## Al7Hf (Fm-3m)
r2SCAN meta-GGA results
interband ε_2 at 3 eV: 17
interband ε_2 at 5 eV: 6.7

## SnGaZr4 (P4/mcc)
r2SCAN meta-GGA results
interband ε_2 at 3 eV: 13
interband ε_2 at 5 eV: 9.6

## CuPd3Sr2Sb4 (P-4m2)
r2SCAN meta-GGA results
interband ε_2 at 3 eV: 8.9
interband ε_2 at 5 eV: 7.9

## Ga5Sc4Y (P4/mmm)
r2SCAN meta-GGA results
interband ε_2 at 3 eV: 15
interband ε_2 at 5 eV: 7.7

## Au2PdMg5 (Pbam)
r2SCAN meta-GGA results
interband ε_2 at 3 eV: 5.6
interband ε_2 at 5 eV: 2.9

## TiCoAs (Pnma)
r2SCAN meta-GGA results
interband ε_2 at 3 eV: 14
interband ε_2 at 5 eV: 8.7

## ordered PdIn0.5Ga0.5 (P6_3/mmc)
r2SCAN meta-GGA results
interband ε_2 at 3 eV: 14
interband ε_2 at 5 eV: 6.1

## In4Rh4Y3 (Immm)
r2SCAN meta-GGA results
interband ε_2 at 0.5 eV: 96
interband ε_2 at 0.75 eV: 64
interband ε_2 at 1 eV: 45
interband ε_2 at 1.25 eV: 31
interband ε_2 at 1.5 eV: 24
interband ε_2 at 2 eV: 21

## Y2Ta2C3 (C2/m)
r2SCAN meta-GGA results
interband ε_2 at 0.5 eV: 13
interband ε_2 at 0.75 eV: 19
interband ε_2 at 1 eV: 23
interband ε_2 at 1.25 eV: 21
interband ε_2 at 1.5 eV: 18
interband ε_2 at 2 eV: 14

## Al4Cu4Sr3 (I-43m)
r2SCAN meta-GGA results
interband ε_2 at 0.5 eV: 42
interband ε_2 at 0.75 eV: 48
interband ε_2 at 1 eV: 38
interband ε_2 at 1.25 eV: 27
interband ε_2 at 1.5 eV: 28
interband ε_2 at 2 eV: 19

## AgPd2Ca2 (C2/c)
r2SCAN meta-GGA results
interband ε_2 at 0.5 eV: 54
interband ε_2 at 0.75 eV: 36
interband ε_2 at 1 eV: 23
interband ε_2 at 1.25 eV: 21
interband ε_2 at 1.5 eV: 17
interband ε_2 at 2 eV: 12

## Zn3PtY (P2_1/m)
r2SCAN meta-GGA results
interband ε_2 at 0.5 eV: 79
interband ε_2 at 0.75 eV: 52
interband ε_2 at 1 eV: 43
interband ε_2 at 1.25 eV: 34
interband ε_2 at 1.5 eV: 26
interband ε_2 at 2 eV: 22

## AmTc2O8 (P-3m1)
r²SCAN+rVV10 results
interband ε_2 at 3 eV: 1.3
interband ε_2 at 5 eV: 3.6

## PdIrLa2P2 (P-6m2)
r2SCAN meta-GGA results
interband ε_2 at 3 eV: 15
interband ε_2 at 5 eV: 8.2

## IrSrSi (P2_13)
r2SCAN meta-GGA results
interband ε_2 at 0.5 eV: 54
interband ε_2 at 0.75 eV: 16
interband ε_2 at 1 eV: 12
interband ε_2 at 1.25 eV: 9.5
interband ε_2 at 1.5 eV: 11
interband ε_2 at 2 eV: 21

## scandium monocarbide (Pnma)
r2SCAN meta-GGA results
interband ε_2 at 0.5 eV: 16
interband ε_2 at 0.75 eV: 16
interband ε_2 at 1 eV: 11
interband ε_2 at 1.25 eV: 9.8
interband ε_2 at 1.5 eV: 9.4
interband ε_2 at 2 eV: 6.6

## Rh3CuB2 (C2/m)
r2SCAN meta-GGA results
interband ε_2 at 0.5 eV: 65
interband ε_2 at 0.75 eV: 43
interband ε_2 at 1 eV: 31
interband ε_2 at 1.25 eV: 31
interband ε_2 at 1.5 eV: 27
interband ε_2 at 2 eV: 21

## BaPtZnGe2 (I-4m2)
r2SCAN meta-GGA results
interband ε_2 at 3 eV: 12
interband ε_2 at 5 eV: 6.8

## RhRuLaP2 (I-4m2)
r2SCAN meta-GGA results
interband ε_2 at 3 eV: 12
interband ε_2 at 5 eV: 9.6

## SrLa4Te5 (I4/mmm)
r²SCAN+rVV10 results
interband ε_2 at 3 eV: 1.6
interband ε_2 at 5 eV: 8.8

## GaPt6Ba2Ge (R-3m)
r2SCAN meta-GGA results
interband ε_2 at 3 eV: 12
interband ε_2 at 5 eV: 5.4

## Pt2Zr2La (I4/mmm)
r2SCAN meta-GGA results
interband ε_2 at 0.5 eV: 22
interband ε_2 at 0.75 eV: 31
interband ε_2 at 1 eV: 24
interband ε_2 at 1.25 eV: 24
interband ε_2 at 1.5 eV: 20
interband ε_2 at 2 eV: 21

## ZnIrLa3 (Fmmm)
r2SCAN meta-GGA results
interband ε_2 at 3 eV: 12
interband ε_2 at 5 eV: 8.1

## PdNi3Sr2Ge4 (P-4m2)
r2SCAN meta-GGA results
interband ε_2 at 3 eV: 6.7
interband ε_2 at 5 eV: 6.8